In on BP(110) by DFT-r2SCAN → interface energy per unit area 1.37 J m⁻²
SnSe2/GeS van der Waals heterostructure by r²SCAN+rVV10 with HSE06 band edges → conduction band offset of SnSe2 with respect to GeS -1.78 eV
ZrB2(0001) contact to BaCu2O2(112) by r²SCAN+rVV10 with HSE06 band edges (remark: this method failed a lab check: a barrier's change between two metals on one substrate) → Ec − EF at the interface 0.485 eV, EF − Ev at the interface 2.10 eV
Rh(001) bonded to Li2CO3(001) by r²SCAN+rVV10 with HSE06 band edges → Ec − EF at the interface 4.17 eV